Q: What does PW91 give for a neutral tungsten antisite on the molybdenum site (W(Mo)) in rhombohedral ordered W₀.₅Mo₀.₅B₂ (R3m) (24-atom simulation cell)?
A: The density of states N(E) averaged over approximately E_F ± 0.4 eV is 0.274 states/eV per atom.

Q: What does GGA-PBEsol give for a neutral selenium antisite on the tin site (Se(Sn)) in orthorhombic ZrSnSe₄ (Imma) (24-atom simulation cell)?
A: The density of states N(E) averaged over approximately E_F ± 0.4 eV is 0.264 states/eV per atom.

Task: estimate the GGA-PBE result for a Zn atom occupying a B lattice site in calcite-type ScBO₃ (R-3c, #167) (1 of 8 replaced).
Answer: a-axis lattice constant 4.866 Å, c 15.47 Å, mean distance between the dopant and its 3 nearest neighbours 1.834 Å and volumetric strain based on volume per atom 2.683 %

In experiments on InN (P63mc), the electron affinity is 5.7 eV.
Task: estimate the r²SCAN result for the (110) face of cubic InN (F4̄3m) (film thickness 10.6 Å).
Answer: electron affinity (EA) 4.77 eV

Q: What does PET-OMat-S (machine-learned potential) give for tetragonal ordered PbSnTe₁.₅Se₀.₅ (I4/mmm)?
A: The enthalpy of formation is -0.37 eV atom⁻¹.

Task: estimate the revPBE result for the (112̄0) face of rhombohedral InVC₂ (R3m) (film thickness 6.8 Å).
Answer: electron affinity (EA) 3.66 eV

Q: What does GGA-PBE give for the (100) face of orthorhombic HfNiSi₂ (Pmn2₁) (film thickness 7.7 Å) (remark: doubtful: it includes the strain energy of another functional's geometry)?
A: The surface energy γ is 1.32 J/m2.

Q: What does GGA-PBE give for the (110) surface of Ni (Fm-3m) (8.7 Å film)?
A: The density of states N(E) averaged over approximately E_F ± 0.2 eV is 1.901 states/eV per atom, the spin polarisation of the electronic states near the Fermi level is -81.13 % and the largest on-site spin moment is 0.753 μ_B.

Task: estimate the RPBE result for the (001) face of orthorhombic VW₂Si₆ (Fmmm) (film thickness 6.8 Å) (remark: doubtful: it includes the strain energy of another functional's geometry).
Answer: surface energy γ 2.11 J/m2

Q: What does GGA-PBEsol give for neutral lithium in an interstitial position (Liᵢ) in triclinic Na₇Al₃O₈ (P1̄) (36-atom cell, μ_i = μ_i(pure element))?
A: The E_f is 0.94 eV.

Task: estimate the r²SCAN result for In3Ga2P3As2 (Cm).
Answer: calculated maximum gap around the Fermi energy 0.558 eV and calculated energy gap between occupied and unoccupied states 0.558 eV

Q: What does r²SCAN give for AgCdAsS3 (Cc)?
A: The atomic volume is 22.6 Å³/atom.